DFT results

- CH₃OH* → CH₃* + OH* on the Al/Cu-terminated η2-CuAl(001) surface, indexed with b < c < a: optB88-vdW//rev-vdW-DF2 (remark: not checked against measurements) reaction energy with each species adsorbed separately -1.78 eV
- (0001) face of low quartz (α-SiO₂), terminated by geminal silanols at 9.7 per nm², Cl atom (bonded to Ta; Cl-Ta 2.26 Å) of intact adsorbed TaCl5, adsorbed at a surface density of 0.70 × 10¹⁴ per cm²: HSE06 ΔSCF on r2SCAN+rVV10 geometries (remark: not checked against measurements) Cl 2p3/2 core-level shift vs. the mean of the 5 Cl atoms bonded to Ta in gas-phase TaCl₅ -0.66 eV
- zinc-blende Si₀.₅Ge₀.₅ (space group F-43m), V_Si-Ga_Si associate, an ordered alloy, charge 0, spin 1/2, about C1 symmetry, nucleus: Si with 4 Ge at 2.39 to 2.43 Å, 5.95 Å from the atom with the most spin: r2SCAN on HSE06 geometries site spin magnetisation (Voronoi-cell integration) 0.040 electrons
- Ge, S_Ge-Bi_Ge associate, total magnetic moment 0 μB for q = +1 and 1 μB for q = 0: DD-r2SCAN (remark: it has rearranged away from the named sites; one charge is never the lowest (negative U); such values missed their lab check) Franck–Condon shift dFC in charge state +1, from the geometry of charge state 0 0.28 eV, dimensionless Huang–Rhys coupling constant S for the defect relaxing in charge state +1 from its charge 0 geometry 19, effective harmonic phonon energy of the q = +1 potential energy curve in the +1/0 configuration coordinate diagram 14 meV, effective harmonic phonon energy of the q = 0 potential energy curve in the +1/0 configuration coordinate diagram 9 meV, photoluminescence linewidth at 0 K for recombination of a valence-band hole with the defect in charge state 0 0.16 eV
- hydroxylated MgO(111), with 13.1 bridging OH per nm², reaction O-H* + O-Mg(OH)* → (O)2Mg* + H2O (condensation; following O-H* + MgCp2 → O-Mg(C5H5)* + CpH and then O-Mg(C5H5)* + H2O → O-Mg(OH)* + CpH; the grafted Mg is bonded to one O and two OH of the surface), in-plane supercell area of 0.91 nm²: rev-vdW-DF2//r2SCAN+rVV10 (remark: not checked against measurements; other bonds change too) reaction energy ΔE with the products at infinite separation 2.19 eV
- N vacancy near the interface of pseudomorphic Al₀.₂₅Ga₀.₇₅N on GaN(0001), 1.0 Å into the Al0.25Ga0.75N from interface 1, the Ga face, (0001), of GaN against Al0.25Ga0.75N: TASK (remark: one site in one model; shallow levels aren't counted) q(EF = E_VBM), GaN 1 e, equilibrium charge state with EF at the conduction band edge of GaN -1 e
- amorphous In-Ga-Zn oxide (In:Ga:Zn = 4:2:3), Ga atom (bonded to 4 O; 3.43 Å from the defect) at an O vacancy (charge +2; the missing O was bonded to 1 In, 1 Ga and 1 Zn; nearest metals In at 2.3 Å, Zn at 2.7 Å, Zn at 2.7 Å, Ga at 3.2 Å and Ga at 3.4 Å): r²SCAN (remark: such values missed their lab check; a learned potential made the glass; includes a lasting rearrangement of the glass) NQCC C_Q for Ga-71 19.4 MHz, electric field gradient asymmetry parameter 0.72
- W (space group Im-3m), dissolved Ir: r²SCAN (remark: this method missed its lab check on differences between solutes) activation energy for vacancy-mediated diffusion at equilibrium, referenced to the most stable site 4.67 eV